Calculated properties

reaction Ru(tmm)(CO)3(g) + 2 SiH3Cl(g) → RuSi(s) + SiCl2(g) + 2 C2H4(g) + 3 CO(g) + 2 H2(g), tmm: trimethylenemethane; CCSD(T) with measured sublimation enthalpies and rev-vdW-DF2's formation energy of the solid; reaction enthalpy at 298 K 1.67 eV
the reaction MoBr4(g) + 2 H2(g) → Mo(s) + 4 HBr(g); ωB97M(2) with measured sublimation enthalpies (remark: the same calculation in ωB97M-V missed its lab check); reaction enthalpy at 298 K 0.14 eV
reaction Ru(PhEt)(chd)(g) + 14 HCOOH(g) → Ru(s) + 28 CO(g) + 23 H2(g), PhEt: ethylbenzene, chd: 1,3-cyclohexadiene; ωB97M-V with measured sublimation enthalpies (remark: this method missed its lab check); reaction enthalpy at 298 K 21.80 eV
reaction Rh(EtCp)(chd)(g) + 9/4 (CH3)3CNH2(g) → Rh(s) + 79/8 C2H4(g) + 9/4 HCN(g), chd: 1,3-cyclohexadiene; ωB97M(2) with measured sublimation enthalpies (remark: the same calculation in ωB97M-V missed its lab check); reaction enthalpy at 298 K 10.13 eV